GGA-PBEsol run on Sc₂Hg₃Sb₄ in P4̄3m, No. 215, uniaxial strain ∥ [110]: +2.4% finished: elastic strain energy = 1.514 meV/atom, uniaxial stress σ (positive in tension) = 0.677 GPa
GGA-PBEsol run on YPd₂Al in P6₃/mmc, No. 194, +2% equibiaxial strain in (0001) (remark: doubtful) finished: elastic strain energy = 8.985 meV/atom
MACE-MPA-0 (machine-learned potential) run on Ta₂NbMo₃ in I4/mmm, No. 139, -0.75% equibiaxial strain in (001) finished: elastic strain energy = 3.226 meV/atom, average in-plane normal stress (+ tensile, − compressive) = -4.075 GPa
GGA-PBEsol run on In₂Al₄P₃Sb₃ in P3m1, No. 156, -2% equibiaxial strain in (0001) finished: elastic strain energy = 8.684 meV/atom, average in-plane normal stress (+ tensile, − compressive) = -2.543 GPa
HSE run on Li₂RhGa in F4̄3m, No. 216, -2.4% equibiaxial strain in (001) (remark: doubtful) finished: elastic strain energy = 1.386 meV/atom
PET-OMat-S (machine-learned potential) run on Zr₄Fe₇Ge₆ in Im3̄m, No. 229, +1.5% equibiaxial strain in (001) finished: elastic strain energy = 4.722 meV/atom, average in-plane normal stress (+ tensile, − compressive) = 3.382 GPa
MACE-MPA-0 (machine-learned potential) run on Mg3Nb6O11 in P-3m1, -0.75% biaxial strain in the (0001) plane finished: elastic strain energy = 1.149 meV/atom, average in-plane normal stress (+ tensile, − compressive) = -2.043 GPa
GGA-PBEsol run on ordered Cd₀.₂₅Hg₀.₇₅S₀.₅Te₀.₅ in R3m, No. 160, uniaxial strain ∥ [11̄00]: -1% finished: elastic strain energy = 0.272 meV/atom, uniaxial stress σ (positive in tension) = -0.326 GPa
SevenNet-0 (machine-learned potential) run on BiVCl₆ in R3̄, No. 148, uniaxial strain ∥ [0001]: +2% finished: elastic strain energy = 0.919 meV/atom, uniaxial stress σ (positive in tension) = 0.540 GPa
GGA-PBEsol run on GaB₃N₂P₂, 2D slab, uniaxial strain of +1% in the sheet plane, transverse to the shortest primitive vector finished: elastic strain energy = 1.158 meV/atom, σ_2D (uniaxial, tensile positive) = 1.912 N/m
r²SCAN run on BaBiSe₂F in P4/nmm, No. 129, uniaxial strain ∥ [110]: +0.5% finished: elastic strain energy = 0.142 meV/atom, uniaxial stress σ (positive in tension) = 0.415 GPa
optB88-vdW run on BaSe2Mo2O11 in Cmc21, +2.25% biaxial strain in the (010) plane, other dimensions held finished: elastic strain energy = 7.192 meV/atom, average in-plane normal stress (+ tensile, − compressive) = 3.289 GPa
GGA-PBEsol run on Li2BeSiTe4 in P1, +3% biaxial strain in the (001) plane finished: elastic strain energy = 4.085 meV/atom, average in-plane normal stress (+ tensile, − compressive) = 0.855 GPa
r²SCAN run on TiVWCo₉ in R3m, No. 160, -3.6% biaxial (112̄0) strain at constant perpendicular cell length (remark: doubtful) finished: elastic strain energy = 64.17 meV/atom
DFT-LDA run on KNbO₃ in P4mm, No. 99, +1.8% shear deformation between [110] and [001] finished: elastic strain energy = 1.004 meV/atom, τ_shear = 1.608 GPa
GGA-PBEsol run on Fe₅Ge in P3̄m1, No. 164, +1% biaxial (112̄0) strain at constant perpendicular cell length (remark: doubtful) finished: elastic strain energy = 3.194 meV/atom